| crystal | space group | theory | result |
|---|---|---|---|
| ZrMn4Ge6 | Fmm2, #42 | r²SCAN | largest on-site spin moment (sphere-integrated) 2.30 Bohr magnetons; relative energy of the lowest-lying non-altermagnetic spin structure (lowest altermagnet taken as zero) -64 meV per magnetic atom |
| C14H10CdN6S2 | P-1, #2 | r2SCAN+rVV10 | elastic constant C44 6.6 GPa; elastic constant C55 10.3 GPa; elastic constant C66 12.6 GPa; elastic constant C14 2.3 GPa; elastic constant C15 -7.0 GPa; elastic constant C16 -8.2 GPa |
| Ca6RhSb2 | P-62m, #189 | r2SCAN+rVV10 | plasma energy 1.86 eV; Fermi velocity vF (rms) 3.57 ×10⁵ m/s; electrical resistivity times electron MFP 58.0 ×10⁻¹⁶ Ω m²; minimum plasma energy ħω_p 0.90 eV; maximum plasma frequency 2.96 eV; ρλ along the most favorable axis 25.1 ×10⁻¹⁶ Ω m² |
| Zr3In7 | C2/m, #12 | r²SCAN | D(EF) 0.44 per eV per atom |
| Nb2CrFe3 | P63/mmc | r²SCAN | modulus of rigidity 85.9 GPa; Young's modulus E 221 GPa; Poisson's ratio ν 0.29; mass density 8.21 g/cm3; bulk modulus of elasticity 173 GPa; universal anisotropy index (5G_V/GR + KV/KR − 6) 0.18 |
| Au13Zn3 | P4mm | r²SCAN | first-neighbor distance r(Au–Zn) 2.81 Å; smallest gold–gold separation d_min 2.85 Å |
| ZrMoGa | Imma | r²SCAN | average net Bader charge per Zr atom 1.27 e; average net Bader charge per Mo atom -0.57 e; average net Bader charge per Ga atom -0.70 e |
| Sc6Ge2Te3Se | C2/m, #12 | r²SCAN | elastic constant C11 157 GPa; elastic constant C12 29.3 GPa; elastic constant C13 33.6 GPa; elastic constant C22 136 GPa; elastic constant C23 58.1 GPa; elastic constant C33 129 GPa |